DFT results

Task: estimate the r2SCAN result for an In atom (bonded to 5 O; 2.20 Å from the defect) at an O vacancy holding one H (charge -1; as H on metal; the missing O was bonded to 3 In; nearest metals In at 2.0 Å, In at 2.2 Å, In at 2.3 Å, Ga at 3.2 Å and Zn at 3.6 Å) in low-density non-crystalline InGaZnO4 (mass density 4.75 g/cm³) (remark: not checked against measurements; a learned potential made the glass; it may ionize in a larger cell; metals trap two of the electrons, and in HSE06 such forms are almost never as stable as charge +1; without the cell's charged background, about 0.2 eV higher per unit of positive charge; with the core hole its sign may differ).
Answer: initial-state In 1s binding-energy shift (relative to its element's mean in the defect-free film) 0.25 eV and initial-state In 1s binding-energy shift (relative to the same atom without the defect) 0.00 eV

Task: estimate the HSE06 on r2SCAN geometries result for a Ga atom (bonded to 4 O; 2.79 Å from the defect) at an O vacancy holding two H (charge 0; as two H on metals; the missing O was bonded to 3 Ga; nearest metals Ga at 1.8 Å, Ga at 1.8 Å, Ga at 2.5 Å, Ga at 3.1 Å and Ga at 3.5 Å) in Ga2O3 in the amorphous phase (remark: such values missed their lab check; a learned potential made the glass).
Answer: quadrupole coupling C_Q of ⁷¹Ga -20.5 MHz

Q: What does HSE06-D3(BJ)//r2SCAN+rVV10 give for the reaction O-H* + Hf(OtBu)4 → O-Hf(OtBu)3* + tBuOH (Hf(OtBu)4 = tetrakis(tert-butoxo)hafnium) at a full inhibitor layer of butylphosphonic acid (bound by BuPO3H2 + OH* → PC4H10O3* + H2O; 3.3 per nm²) on amorphous HfO2 surface with an OH density of 6.7 nm⁻² (slab cell with a surface area of 1.19 nm²) (remark: not checked against measurements; from a constrained structure, not a true saddle; one patch of a glass that a learned potential made; other bonds change too)?
A: The transition-state energy (relative to the separated reactants) is 6.37 eV and the shift of the transition-state energy by the inhibitor (inhibited less uninhibited surface, each at its best site) is 8.50 eV.

Q: What does r2SCAN+rVV10 give for a regular Si-O bond near the interface of SiO2 on the polar faces of 4H-SiC (0.1 Å into the amorphous SiO2 from interface 1, the Si face, (0001), of 4H-SiC against SiO2, total charge 0, reaction: Si-O + H2O → Si-OH + H-O) (remark: one path at one site in one model; the bonds that change differ from those named; not checked against measurements)?
A: The reaction energy (final less initial state) is 5.00 eV.

Task: estimate the HSE06 on r2SCAN geometries result for an O atom (bonded to 1 In and 2 Ga; 2.79 Å from the defect) at an O vacancy holding two H (charge 0; as two H on metals; the missing O was bonded to 1 In and 3 Ga; nearest metals Ga at 2.1 Å, Ga at 2.1 Å, In at 2.3 Å, Ga at 2.8 Å and In at 3.5 Å) in amorphous InGaO_x (In/Ga = 1/5) (remark: such values missed their lab check; a learned potential made the glass).
Answer: quadrupole coupling C_Q of ¹⁷O 5.76 MHz

Q: What does RPBE//rev-vdW-DF2 give for cleavage of iodine from surface-bound SiClI2, with SiClI and I both staying adsorbed, on tetragonal WSi2(112) terminated by silicon (remark: not checked against measurements)?
A: The reaction energy (each species adsorbed separately) is -0.40 eV.

Task: estimate the PBEsol on rescaled r2SCAN geometries result for a free-standing 1.04 nm diameter [111] nanowire of RhSi in P213 (54 atoms per repeat, as Rh27Si27) (remark: partly reconstructed from the ideal cut).
Answer: density of states at the Fermi level 0.535 states/(eV atom)

Task: estimate the B3LYP-D4/C-PCM result for the third intermediate in the aqueous cleavage of the Si-N bond of SiF3-NH2 (a cluster model of silicon nitride) by HF2⁻ (3 further explicit waters, etchant at 1 mol/L, associative path; at this point: adduct).
Answer: Si-N distance (bond to the leaving group) 1.940 Å, Si-O distance (new bond) 1.836 Å and angle between the new bond and the bond to the leaving group 88 degrees

Task: estimate the r2SCAN+rVV10//rev-vdW-DF2 result for the surface reaction Al(C2H5)2(ads) + TaF5(ads) → Al(C2H5)2F(ads) + TaF4(ads) on Al-terminated Al3Ta(110) (remark: this method puts whole depositions too far uphill).
Answer: reaction energy (each species adsorbed separately) -0.82 eV

Q: What does scalar-relativistic Hartree-Fock give for a neutral Ge atom interacting with a neutral Se atom in vacuum (lowest-energy electronic solution found, vs. two non-interacting atoms) (remark: not checked against measurements)?
A: The interaction energy (1.2 Å apart) is 48.30 eV, the interaction energy (1.3 Å apart) is 30.59 eV, the interaction energy (1.4 Å apart) is 18.62 eV, the interaction energy (1.5 Å apart) is 10.53 eV, the interaction energy (1.6 Å apart) is 5.131 eV and the interaction energy (1.8 Å apart) is -0.584 eV.

Q: What does r2SCAN give for a Ga atom (bonded to 4 O; 2.86 Å from the defect) at an O vacancy holding two H (charge +2; as one H on metal and a hydroxyl; the missing O was bonded to 2 Ga and 2 Zn; nearest metals Ga at 1.8 Å, Zn at 2.6 Å, Zn at 2.9 Å, Ga at 3.0 Å and Zn at 3.1 Å) in amorphous GaZnO_x (Ga/Zn = 1/1) (remark: not checked against measurements; a learned potential made the glass; without the cell's charged background, about 0.2 eV higher per unit of positive charge; with the core hole its sign may differ)?
A: The initial-state Ga 1s binding-energy shift (relative to its element's mean in the defect-free film) is -0.10 eV and the initial-state Ga 1s binding-energy shift (relative to the same atom without the defect) is 0.10 eV.

Task: estimate the RPBE result for the Mo monomer at an A step (square microfacet) on Co(0001) (remark: functionals disagree on its spin).
Answer: distance to the nearest Co atom (at the step's foot) 2.33 Å, Bader charge (at the step's foot) 0.39 e and magnitude of its Hirshfeld spin moment (at the step's foot) 1.19 μB

Q: What does LAK on r2SCAN geometries give for a Zn atom (bonded to 4 O; to 5 O without the defect; 2.92 Å from the defect) at interstitial H (charge -1; as H on metal; nearest metals Zn at 1.6 Å, Zn at 1.7 Å, Zn at 2.6 Å, Zn at 2.6 Å and Zn at 2.8 Å) in amorphous InZnO_x (In/Zn = 1/3) (remark: such values missed their lab check; a learned potential made the glass; usually not the lowest form at this charge; includes a lasting rearrangement of the glass; the sign means little, as η is near 1)?
A: The quadrupole coupling C_Q of ⁶⁷Zn is -24.2 MHz.

Task: estimate the PBE0-D3(BJ)/SMD//B3LYP-D4 result for the Si etch reaction in which OH⁻(aq) accompanied by N(CH3)4⁺(aq) cleaves the Si-Si bond of the model cluster SiH(SiH3)2-SiH3 (3 additional explicit water molecules, 1 M preassociated etchant, associative pathway) (remark: this method missed its lab check).
Answer: Gibbs energy barrier at 25 °C (largest rise from the reactants or any minimum reached first) 60.2 kJ/mol and log10 of the Eyring rate per bond in s⁻¹ (25 °C, 1 mol/L of preassociated etchant) 2.3

Q: What does LAK ΔSCF on r2SCAN geometries give for an O atom (neighbours Zn at 1.91 Å (which has 4 O), Zn at 1.97 Å (4 O), Zn at 2.07 Å (4 O), In at 2.20 Å (5 O); 2.55 Å from the defect) at interstitial H (charge -1; as H on metal; nearest metals Zn at 1.7 Å, In at 1.8 Å, Zn at 2.5 Å, In at 2.8 Å and Zn at 3.3 Å) in amorphous In-Zn oxide (In:Zn = 1:1) (remark: not checked against measurements; a learned potential made the glass; usually not the lowest form at this charge; without the cell's charged background, about 0.2 eV higher per unit of positive charge)?
A: The core-level O 1s binding-energy shift (relative to its element's mean in the defect-free film) is -0.19 eV.

Task: estimate the scalar-relativistic r2SCAN result for a neutral Mg atom interacting with a neutral Ni atom in vacuum (lowest-energy electronic state found).
Answer: energy of the next electron configuration found above the lowest (1 Å apart) 0.18 eV, energy of the next electron configuration found above the lowest (1.1 Å apart) 0.39 eV, energy of the next electron configuration found above the lowest (1.2 Å apart) 0.63 eV, energy of the next electron configuration found above the lowest (1.3 Å apart) 0.90 eV, energy of the next electron configuration found above the lowest (1.6 Å apart) 0.61 eV and energy of the next electron configuration found above the lowest (1.8 Å apart) 0.04 eV

Q: What does HSE06 give for the As(Si)–F(O) center in α-quartz SiO2 in #154 (charge +1, spin 1/2, about C1 symmetry, nucleus: As with 3 O at 1.69 to 1.72 Å, part of the defect and with the most spin) (remark: this charge is never the stable one; the isotropic part lacks core polarization; in a test radical the isotropic part was over 25% off the all-electron value)?
A: The principal ⁷⁵As hyperfine value (smallest in size) is 3270 MHz, the principal ⁷⁵As hyperfine value (middle in size) is 3274 MHz and the principal ⁷⁵As hyperfine value (largest in size) is 3679 MHz.

Task: estimate the r2SCAN+rVV10 result for La,Ge-codoped polar orthorhombic (Pca2_1) ZrO2 with La on 12.5% and Ge on 6.25% of the cation sites and compensating vacancies on 3.12% of the O sites (fully relaxed Zr26La4Ge2O62 supercell, one special quasi-random structure) (remark: the polar phase is strongly distorted; a more distorted form of the stress-free polar phase is lower).
Answer: mean Bader charge of La 2.16 e, mean Bader charge of Zr 2.68 e, mean Bader charge of Ge 2.46 e and mean Bader charge of O -1.34 e

Task: estimate the LAK + Boltzmann transport with a constant mean free path result for LuAgPb in #189 (at the r2SCAN equilibrium geometry) (remark: not checked against measurements).
Answer: transverse orbital magnetoresistance Δρ/ρ (averaged over three axes, with field times mean free path at 100 T nm) 2.7 %, transverse orbital magnetoresistance Δρ/ρ (averaged over three axes, with field times mean free path at 1000 T nm) 97 %, longitudinal orbital magnetoresistance Δρ/ρ (averaged over three axes, with field times mean free path at 100 T nm) 0.78 % and longitudinal orbital magnetoresistance Δρ/ρ (averaged over three axes, with field times mean free path at 1000 T nm) 16 %

Task: estimate the r2SCAN + T-matrix and Boltzmann transport result for the Cl(O) defect in wurtzite BeO in #186 ([defect] = 1×10²⁰ cm⁻³, q = +1, ignoring scattering from mobile carriers) (remark: this method missed its lab check on dopants that give free carriers; the defect's scattering is probably a little low).
Answer: mean phonon-defect scattering rate from the force-constant change alone (3 THz) 0.15 ns⁻¹, mean phonon-defect scattering rate from the force-constant change alone (4 THz) 0.54 ns⁻¹, mean phonon-defect scattering rate from the force-constant change alone (6 THz) 3.5 ns⁻¹, mean phonon-defect scattering rate from the force-constant change alone (8 THz) 21 ns⁻¹, mean phonon-defect scattering rate from the force-constant change alone (12 THz) 62 ns⁻¹ and mean phonon-defect scattering rate from the force-constant change alone (16 THz) 66 ns⁻¹

Task: estimate the ωB97X-D3(BJ) result for gaseous GaHCl2⁺ (doublet, cation of: dichlorohydridogallium).
Answer: harmonic wavenumber (mode 1 of 6 in ascending order) 207 cm-1, harmonic wavenumber (mode 2 of 6 in ascending order) 269 cm-1, harmonic wavenumber (mode 3 of 6 in ascending order) 441 cm-1, harmonic wavenumber (mode 4 of 6 in ascending order) 448 cm-1, harmonic wavenumber (mode 5 of 6 in ascending order) 487 cm-1 and harmonic wavenumber (mode 6 of 6 in ascending order) 2194 cm-1

Task: estimate the r2SCAN+rVV10 result for one HF molecule in amorphous SiOCN with 11 at.% H (Si40O40N18C10H14 model) (at the minimum-energy site of one simulation cell, centre 1.89 Å from the closest atom of the guest-free glass, closest contact H···O = 1.56 Å) (remark: not checked against measurements; the glass is a bond-switching model; for the intact gas, which may also react with the glass).
Answer: solution energy (from the free gas, negative if bound) -0.75 eV and zero-point correction to the solution energy 0.07 eV

Q: What does r2SCAN ΔSCF on r2SCAN+rVV10 geometries give for an F atom (in CF; bonded to C) of reacted CF3 (split into CF (on Ru) and 2 × F (on Al and Ru)) on bare RuAl(110) (coverage 1.00 per nm²) (remark: not checked against measurements; other products may be lower)?
A: The core-level F 1s binding-energy shift (relative to F bonded to H in gaseous HF, after adding the adsorbate-free surface's work function) is -1.81 eV, the initial-state part of the F 1s shift (relative to F bonded to H in gaseous HF, after adding the adsorbate-free surface's work function) is 3.13 eV and the final-state (screening) part of the F 1s shift (relative to F bonded to H in gaseous HF, after adding the adsorbate-free surface's work function) is -4.94 eV.

Task: estimate the LDA on r2SCAN+rVV10 geometries result for a slab model of the orthorhombic Pca21 ZrO2 (101) surface (free-standing, 8 cation layers) (c as the polar axis, biaxial strain of -1.5%, OH⁻/H⁺ adsorbed on the positive/negative polar surfaces, 1 each per 36 Å²) (remark: not checked against measurements).
Answer: surface energy (mean of both faces, relative to the equally strained crystal and free H2O at 0 K) 1.26 J/m2, energy relative to the bulk monoclinic (P21/c) phase without strain and free H2O at 0 K 388.2 meV per cation and energy of the equally strained crystal that it was cut from relative to the bulk monoclinic (P21/c) phase without strain 35.7 meV per cation